Compound & Space group & Method & Remark & ω$_{max}$(Γ) [1/cm] \\
\hline
LaPtZn & P$\bar{6}$m2 & HSE & without LO-TO splitting & 190 \\
CsIrSe2 & R-3m & GGA-PBEsol & without LO-TO splitting & 218 \\
Cd$_3$HgZn$_3$S$_7$ & R3m & GGA-PBEsol & without LO-TO splitting & 334 \\
WMo2Al & P42/mmc & PET-OMAD-S (machine-learned potential) & without LO-TO splitting & 350 \\